Calculated properties

| crystal | space group | system | theory | result |
|---|---|---|---|---|
| ReB2-type RuB2 | P63/mmc | +2% uniaxial strain along [0001], other dimensions held | r2SCAN | energy relative to the unstrained cell 9.190 meV/atom; uniaxial stress, positive in tension 16.26 GPa |
| Al1 As2 Ga3 Sb2 | Pmm2, orthorhombic | +1.6% biaxial strain in the (100) plane, other dimensions held | TM | energy relative to the unstrained cell 6.989 meV/atom; mean in-plane stress, positive in tension 2.622 GPa |
| As3 In4 N1 | R3m, rhombohedral | -1.6% biaxial strain in the (0001) plane | PET-OMat-S (machine-learned potential) | energy relative to the unstrained cell 4.628 meV/atom; mean in-plane stress, positive in tension -1.777 GPa |
| Sr2Ir2AlSi | P4mm | -1.5% biaxial strain in the (001) plane | MACE-MPA-0 (machine-learned potential) | energy relative to the unstrained cell 4.700 meV/atom; mean in-plane stress, positive in tension -2.078 GPa |